First-principles data

## spinel V3O4
DFT (r2SCAN) results
V/N: 10.7 Å³/atom

## Ge1 La1 Sc1 [I4/mmm]
DFT-PBEsol results
V/N: 24.8 Å³/atom

## Mg11 S8 Se4 Tl1 [P1]
r2SCANh results
V/N: 24.4 Å³/atom

## As4 In3 Te2 Zn3 [P-4m2]
r2SCAN+rVV10 results
V/N: 26.9 Å³/atom